DFT results

At the r2SCAN+rVV10 level, Sc2VNi9 (P4/mmm) shows a density of states within about 0.4 eV of the Fermi level of 0.670 states/eV per atom. According to optB88-vdW, a W dopant on a vanadium site in HfVGa (Imma) (1 in 12) has a density of states within about 0.4 eV of the Fermi level of 0.893 states/eV per atom. According to HSE06, a Re dopant on a Mo site in TaMoSi (P-62m) (1 in 9) has a density of states within about 0.4 eV of the Fermi level of 0.222 states/eV per atom. According to HSE06, a Zr dopant on an Au site in NbAu2 (P6/mmm) (5.56% Zr) has a density of states within about 0.4 eV of the Fermi level of 0.472 states/eV per atom. At the LDA level, Ag3CuZn12 (P4/mmm) shows a density of states within about 0.4 eV of the Fermi level of 0.282 states/eV per atom. At the HISS level, Hg substituting for In in L12 Pt3In (Pm-3m) (1 in 8) shows a density of states within about 0.4 eV of the Fermi level of 0.550 states/eV per atom. According to r²SCAN, a N dopant on a C site in lanthanum platinum borocarbide (I4/mmm) (1 in 5) has a density of states within about 0.4 eV of the Fermi level of 0.342 states/eV per atom. At the HISS level, a Ge dopant on a C site in LaCo3CuC (P6/mmm) (1 in 6) shows a density of states within about 0.4 eV of the Fermi level of 0.334 states/eV per atom. At the PBEsol level, a Hf dopant on a vanadium site in VMo (Pm-3m) (1 in 16) shows a density of states within about 0.4 eV of the Fermi level of 0.850 states/eV per atom. At the WC level, TiAl3-type Pd3In shows a density of states within about 0.4 eV of the Fermi level of 0.553 states/eV per atom. At the r²SCAN level, a neutral Cu-on-Ga antisite defect in HfCuGaAl (Pmmm) (32-atom cell) shows a density of states within about 0.4 eV of the Fermi level of 0.376 states/eV per atom. According to GAM, Ir2PtCuAl8 (P422) has a density of states within about 0.4 eV of the Fermi level of 0.415 states/eV per atom. At the mTASK level, a neutral Nb-on-W antisite defect (next to 4 Nb and 4 W) in Nb3W4 (R-3m) (28-atom cell) shows a density of states within about 0.4 eV of the Fermi level of 0.562 states/eV per atom. According to PBEsol, a Se dopant on a P site (site 2 of 3) in La2Pd3AuP4 (C222) (1 in 12) has a density of states within about 0.4 eV of the Fermi level of 0.375 states/eV per atom. According to r2SCAN+SOC, Au5SiSb (P4/mmm) has a density of states within about 0.4 eV of the Fermi level of 0.275 states/eV per atom. At the rev-vdW-DF2 level, a Pd dopant on a Cu site (site 2 of 2) in Cu3Al (I4/mmm) (16.7% Pd) shows a density of states within about 0.4 eV of the Fermi level of 0.316 states/eV per atom. At the r²SCAN level, MgYScAl (F-43m) shows a density of states within about 0.4 eV of the Fermi level of 0.605 states/eV per atom. At the optB88-vdW level, Pd5Te (C2/m) (remark: doubtful: the average over energy may be far from the value at the Fermi level itself, and can even change the other way) shows a density of states within about 0.4 eV of the Fermi level of 0.782 states/eV per atom. According to r2SCAN+D3(BJ), a N dopant on a S site in TiPtSTe3 (P3m1) (1 in 4) has a density of states within about 0.4 eV of the Fermi level of 0.313 states/eV per atom, a net spin moment of the cell of 0.000 μB and a largest spin moment on one atom of 0.000 μB. According to HSE06, La2GaAl4Si (Amm2) (remark: doubtful) has a density of states within about 0.4 eV of the Fermi level of 0.226 states/eV per atom and an energy of mixing from La2GaAl5 and La2GaSi5 in the Amm2 structure of -32.56 meV/atom. According to PBEsol, a neutral Si-on-Al antisite defect in YAlSi (P31m) (54-atom cell) has a density of states within about 0.4 eV of the Fermi level of 0.408 states/eV per atom. At the r²SCAN level, fluorite uranium dioxide (remark: doubtful) shows a density of states within about 0.4 eV of the Fermi level of 1.366 states/eV per atom and a spin polarisation near the Fermi level of 99.48 %. At the PBEsol level, a neutral Sb vacancy in Zr6BiSb (Pm-3) (32-atom cell) shows a density of states within about 0.4 eV of the Fermi level of 1.323 states/eV per atom. At the HSE06 level, a neutral W vacancy (site 2 of 8) in Ta3NbW8 (P3m1) (36-atom cell) shows a density of states within about 0.4 eV of the Fermi level of 0.504 states/eV per atom.